Simulation summary

Crystal & Symmetry & Functional & Real dielectric function ε$_{1}$(633 nm) & ε″(633 nm) \\
\hline
Ga$_{2}$Au$_{3}$Ag$_{2}$ & C2/m & DFT (r2SCAN) & -20 & 19 \\
BiPtCa$_{2}$ & P4/mmm & r2SCAN+rVV10 & -5.5 & 12 \\
Au$_{6}$MgCa & P4/mmm & DFT (r2SCAN) & -17 & 7.9 \\
Ga$_{7}$Cs & R-3m & DFT (r2SCAN) & 7.0 & 34 \\
Pt$_{6}$FeV & P4/mmm & DFT (r2SCAN) & -14 & 43 \\
Cu$_{3}$GeSe$_{2}$S$_{2}$ & C2 & DFT (r2SCAN) & 6.5 & 4.5 \\
In$_{4}$Mg$_{3}$ & Cmmm & DFT (r2SCAN) & -31 & 22 \\
Al$_{2}$Rh$_{4}$La$_{3}$ & C2/m & DFT (r2SCAN) & 0.76 & 20 \\